Computed values

According to r2SCAN, S substituting for F in InCdGaF6 (P312) (1 in 18) has a cell spin magnetic moment of 1 Bohr magnetons.
According to r2SCAN, the Rh_Si defect in cubic perovskite SrSiO3 (1 in every 8 substituted) has a cell spin magnetic moment of 1 Bohr magnetons and a max. atomic spin moment ms of 0.413 Bohr magnetons.
According to PBEsol, the Nb_Ti defect in MgZrTiO5 (Cmc2_1) (1 in every 6 substituted) (remark: doubtful: two programs disagree under PBEsol) has a cell spin magnetic moment of 1 Bohr magnetons.
According to vdW-DF, the Zn_In defect (site 2 of 3) in In5GaN6 (P2) (1 in every 10 substituted) (remark: doubtful) has a cell spin magnetic moment of 0.000 Bohr magnetons and a max. atomic spin moment ms of 0.000 Bohr magnetons.
According to r2SCAN, the Rb_Ba defect in BaLa2S4 (I-42d) (1 in every 4 substituted) has a cell spin magnetic moment of 0.951 Bohr magnetons and a max. atomic spin moment ms of 0.086 Bohr magnetons.
At the rMS-RPBEl level, the neutral Ca_Cr defect in CaCrP2O7 (P-1) (periodic cell with 44 atoms) (remark: not the ground state) shows a cell spin magnetic moment of 12 Bohr magnetons and a max. atomic spin moment ms of 3.727 Bohr magnetons.
According to r2SCAN, the K_La defect in fergusonite LaNbO4 (1 in every 4 substituted) has a cell spin magnetic moment of 2 Bohr magnetons and a max. atomic spin moment ms of 0.504 Bohr magnetons.
At the BLYP+D3 level, Cu substituting for Hg in Cd3HgS3Se (Cm) (1 in 4) (remark: doubtful) shows a cell spin magnetic moment of 0.473 Bohr magnetons and a max. atomic spin moment ms of 0.148 Bohr magnetons.
At the PBEsol level, the neutral V_In defect (site 1 of 2) in In2S3 (Fddd) (periodic cell with 40 atoms) (remark: doubtful: the cell isn't fully relaxed) shows a cell spin magnetic moment of 1.643 Bohr magnetons and a max. atomic spin moment ms of 0.387 Bohr magnetons.
According to r2SCAN, the Mo_Nb defect in pyrochlore Ca2Nb2O7 (1 in every 8 substituted) has a cell spin magnetic moment of 1 Bohr magnetons.
At the PBEsol level, the Fe_Mo defect (next to 4 Mo and 4 W) in ordered W0.25Mo0.75 (Fm-3m) (16.7% Fe-doped) (remark: doubtful: the moment doesn't fit the electron count, so bands are partly filled on this k-mesh) shows a cell spin magnetic moment of 1.796 Bohr magnetons and a max. atomic spin moment ms of 1.877 Bohr magnetons.
At the PBEsol level, the Ga_Pt defect in Cs2PtCl4 (P4/mmm) (1 in every 4 substituted) shows a cell spin magnetic moment of 1 Bohr magnetons and a max. atomic spin moment ms of 0.297 Bohr magnetons.